First-principles data

* SiH$_{3}$ coadsorbed with a pre-existing N(CH$_{3}$)$_{2}$ adlayer (3.7 per nm²) on Si-terminated C54-TiSi$_{2}$(111), simulation cell of 1.36 nm² in the surface plane: RPBE//rev-vdW-DF2 (remark: the same calculation in rev-vdW-DF2 missed its lab check on clean surfaces) formation energy (against SiH4(g) and H2(g)) 0.64 eV, change in adsorption energy from the clean surface (positive if weaker) 0.62 eV
* Ir(CO)$_{3}$ on Ir(211): rev-vdW-DF2 (remark: this method missed its lab check) formation energy (against Ir(s), CH4(g), H2O(g) and H2(g)) 2.45 eV
* an O vacancy near the interface of amorphous HfO2 on amorphous InGa3Zn2O8, 0.7 Å into the amorphous InGa3Zn2O8 from interface 2, at a site bonded to 1 Ga + 1 Hf + 1 Zn, Fermi level at the VBM of amorphous InGa3Zn2O8, against O2 molecules: r²SCAN (remark: one site in one model; not converged with the cell's size; a lower structure may be missing; not checked against measurements) formation energy (charge +2) 0.21 eV
* adsorbed Mo(HF)(NH)F on β-phase Mo$_{2}$N(001) with a mixed Mo–N termination: optB88-vdW//rev-vdW-DF2 (remark: the same calculation in rev-vdW-DF2 missed its lab check; some starts fell apart, so it may be short-lived) formation energy (against Mo(s), HF(g), NH3(g) and H2(g)) -2.07 eV
* a-In-Ga-Zn-O (In:Ga:Zn = 2:1:2) containing an Cl_i defect, site where it relaxes to chloride at q = -1, with a Cl–Zn bond of 2.26 Å and a Cl–Ga bond of 2.37 Å, Fermi level at the CBM, referenced to ½Cl$_{2}$: r²SCAN (remark: a learned potential made the glass; not checked against measurements; one site in one model; includes a lasting rearrangement of the glass) formation energy (charge -1) -0.29 eV
* Co(cyclo[CCHCHCHCH])Cp adsorbed on Co(0001): rev-vdW-DF2 (remark: this method missed its lab check) formation energy (against Co(s), CH4(g) and H2(g)) 9.91 eV
* Hf(MeCp)(NH) adsorbed on Hf/N-terminated HfN(100): RPBE//rev-vdW-DF2 (remark: the same calculation in rev-vdW-DF2 missed its lab check) formation energy (against Hf(s), CH4(g), NH3(g) and H2(g)) 5.57 eV
* a-In-Ga-Zn-O (In:Ga:Zn = 1:1:2) containing an O_i defect, at a site where it rests at charge 0 as a peroxide ion, with O bonded to Ga at 1.89 Å, Ga at 1.97 Å, and O bonded to Zn at 2.10 Å, In at 2.14 Å, Fermi level at the conduction band minimum, against ½O2: HSE (remark: a learned potential made the glass; not checked against measurements, and a related check on crystals missed; one site in one model; includes a lasting rearrangement of the glass) formation energy (charge -2) -1.12 eV
* SiHI* on Si-terminated Mo$_{5}$Si$_{3}$(110): r2SCAN+rVV10//rev-vdW-DF2 (remark: the same calculation in rev-vdW-DF2 missed its lab check) formation energy (against SiH4(g), HI(g) and H2(g)) -1.89 eV
* CHNC(CH$_{3}$)NC on Al/Co-terminated CoAl(110): optB88-vdW//rev-vdW-DF2 (remark: the same calculation in rev-vdW-DF2 missed its lab check) formation energy (against CH4(g), NH3(g) and H2(g)) 4.73 eV
* Cl-doped amorphous Ga-Zn-O (one Cl_O, Ga:Zn = 1:2), site: O, original coordination: 2 Ga (1.83, 1.85 Å) + 1 Zn (1.99 Å), Fermi level: CBM, reference states: ½Cl$_{2}$ and ½O$_{2}$: HSE06 (relaxed in HSE06) (remark: a learned potential made the glass; not checked against measurements; one site in one model; includes a lasting rearrangement of the glass) formation energy (charge +1) 2.29 eV, formation energy (charge -1) 3.66 eV
* substitutional F at the O site in low-density amorphous InGaZnO$_{4}$ (ρ = 5.53 g/cm³), parent site O, CN = 4: Ga 1.91 Å, Zn 2.01 Å, Zn 2.03 Å, Zn 2.19 Å, Fermi level: CBM, references: ½F$_{2}$, ½O$_{2}$: HSE06 (relaxed in HSE06) (remark: a learned potential made the glass; not checked against measurements; one site in one model) formation energy (charge +1) -1.03 eV, formation energy (charge -1) -0.17 eV
* N-doped amorphous In-Zn-O (one N_O, In:Zn = 1:3), substituting for O that had Zn neighbors at 1.93, 2.02 and 2.03 Å and one In at 2.11 Å, Fermi energy at the conduction band edge, with respect to ½N$_{2}$ and ½O$_{2}$: HSE06 (relaxed in HSE06) (remark: a learned potential made the glass; not checked against measurements, and a related check on crystals missed; one site in one model) formation energy (charge +1) 5.01 eV, formation energy (charge 0) 4.39 eV, formation energy (charge -1) 3.63 eV
* Si vacancy near the SiO$_{2}$/Si(001) interface (model 3), 0.6 Å into the Si from interface 2, at a site bonded to 2 O + 2 Si, Fermi level at the VBM of Si, against Si: HISS (remark: one site in one model; includes a wider rearrangement of the stack; not converged with the cell's size; not checked against measurements) formation energy (charge +2) 3.13 eV, formation energy (charge +1) 2.17 eV, formation energy (charge 0) 2.60 eV, formation energy (charge -1) 4.77 eV, formation energy (charge -2) 6.19 eV
* CH adsorbed on Co/Si-terminated CoSi2(110): r2SCAN+rVV10//rev-vdW-DF2 (remark: the same calculation in rev-vdW-DF2 missed its lab check) formation energy (against CH4(g) and H2(g)) 0.97 eV
* CH$_{3}$C on Mo(321): r2SCAN+rVV10//rev-vdW-DF2 (remark: the same calculation in rev-vdW-DF2 missed its lab check) formation energy (against CH4(g) and H2(g)) 0.97 eV
* CH$_{3}$CHCH on Al/Ni-terminated NiAl(110): rev-vdW-DF2 (remark: this method missed its lab check) formation energy (against CH4(g) and H2(g)) 2.81 eV
* extra H atom at an interstitial site near the amorphous SiO$_{2}$/amorphous InGaZnO$_{4}$ interface, z = 6.0 Å into a-InGaZnO$_{4}$ (z = 0 at interface 2), nearest bonded atoms 1 O at q = +1, 1 In and 1 Zn at q = -1, ε$_{F}$ = ε$_{VBM}$ of a-InGaZnO$_{4}$, μ set by molecular H$_{2}$: r²SCAN (remark: one site in one model; not converged with the cell's size; not checked against measurements) formation energy (charge -1) 3.09 eV
* SiFN(CH$_{3}$)$_{2}$* on Si-terminated TaSi$_{2}$(10$\bar{1}$2): optB88-vdW//rev-vdW-DF2 (remark: the same calculation in rev-vdW-DF2 missed its lab check) formation energy (against CH4(g), NH3(g), SiH4(g), HF(g) and H2(g)) -0.93 eV
* adsorbed RhCl on Rh(111) with preadsorbed Si at 15.9 atoms/nm², simulation cell of 1.01 nm² in the surface plane: r2SCAN+rVV10//rev-vdW-DF2 (remark: the same calculation in rev-vdW-DF2 missed its lab check on clean surfaces; the slab's lower magnetic state isn't used) formation energy (against Rh(s), HCl(g) and H2(g)) -1.68 eV, change in adsorption energy from the clean surface (positive if weaker) -1.79 eV
* oxygen interstitial (O_i) in amorphous In-Zn oxide with In:Zn = 5:1, peroxide configuration when the defect charge is 0, one O coordinated to In at 2.16 and 2.24 Å, the other to In at 2.16 and 2.28 Å, Fermi energy at the conduction band edge, relative to ½O$_{2}$: HSE (remark: a learned potential made the glass; not checked against measurements, and a related check on crystals missed; one site in one model) formation energy (charge 0) 0.60 eV
* interstitial Cl in amorphous In-Ga oxide (In:Ga = 1:2), at a site where it rests at charge -1 as a chloride ion, with Cl bonded to Ga at 2.50 Å, In at 2.85 Å, In at 2.87 Å, Fermi level at the conduction band minimum, against ½Cl2: HISS (remark: a learned potential made the glass; not checked against measurements; one site in one model) formation energy (charge -1) -0.53 eV
* peroxide defect formed by hole self-trapping (charge state +2) in amorphous In-Ga-Zn-O (In:Ga:Zn = 1:3:6), within a few Å of an O atom contributing to the VBM, initially threefold coordinated by Zn (1.83, 1.84, 1.89 Å), electron chemical potential at the CBM, perfect film as reference: HSE06 (relaxed in HSE06) (remark: a learned potential made the glass; not checked against measurements, and a related check on crystals missed; one site in one model) formation energy (charge +2) 4.53 eV
* CCHCHC on Ni(111): r2SCAN+rVV10//rev-vdW-DF2 (remark: the same calculation in rev-vdW-DF2 missed its lab check) formation energy (against CH4(g) and H2(g)) 5.40 eV
* a-In-Ga-Zn-O (In:Ga:Zn = 5:1:6) containing an O_i defect, at a site where it rests at charge 0 as a peroxide ion, with O bonded to Ga at 1.88 Å, In at 2.37 Å, and O bonded to Zn at 2.01 Å, Zn at 2.12 Å, In at 2.36 Å, Fermi level at the conduction band minimum, against ½O2: DD-PBE0 (remark: a learned potential made the glass; not checked against measurements, and a related check on crystals missed; one site in one model; includes a lasting rearrangement of the glass) formation energy (charge -2) -1.11 eV
* PH* on mixed Ru/Si-terminated RuSi(110) (CsCl structure): RPBE//rev-vdW-DF2 (remark: the same calculation in rev-vdW-DF2 missed its lab check) formation energy (against PH3(g) and H2(g)) -0.37 eV
* H adatom on Ru(0001) precovered with 2.0 CH$_{2}$CHCHCH$_{2}$ per nm², simulation cell of 1.02 nm² in the surface plane: r2SCAN+rVV10//rev-vdW-DF2 (remark: the same calculation in rev-vdW-DF2 missed its lab check on clean surfaces) formation energy (against H2(g)) -0.65 eV, change in adsorption energy from the clean surface (positive if weaker) 0.08 eV
* Ti(N(CH$_{3}$)$_{2}$)Cl$_{2}$ adsorbed on the N/Ti-terminated TiN(100) surface: RPBE//rev-vdW-DF2 (remark: the same calculation in rev-vdW-DF2 missed its lab check) formation energy (against Ti(s), CH4(g), NH3(g), HCl(g) and H2(g)) -1.28 eV
* Al(CH3CH(CH2)CH3)(Me-amd) adsorbed on Al/Ir-terminated IrAl(110), Me-amd: N,N'-dimethylacetamidinate: optB88-vdW//rev-vdW-DF2 (remark: the same calculation in rev-vdW-DF2 missed its lab check) formation energy (against Al(s), CH4(g), NH3(g) and H2(g)) 3.09 eV
* CNH$_{2}$* on Al-terminated Al$_{3}$Ti(110): r2SCAN+rVV10//rev-vdW-DF2 (remark: the same calculation in rev-vdW-DF2 missed its lab check) formation energy (against CH4(g), NH3(g) and H2(g)) 1.87 eV
* adsorbed HCO on Sc–Si-terminated ScSi(010) (lattice constants ordered c < a < b): optB88-vdW//rev-vdW-DF2 (remark: the same calculation in rev-vdW-DF2 missed its lab check; the program warned about an electronic state) formation energy (against CH4(g), H2O(g) and H2(g)) 0.53 eV
* Rh(PF3) adsorbed on Si-terminated MnP-type RhSi(011) (axes b < a < c): optB88-vdW//rev-vdW-DF2 (remark: the same calculation in rev-vdW-DF2 missed its lab check) formation energy (against Rh(s), HF(g), PH3(g) and H2(g)) -2.75 eV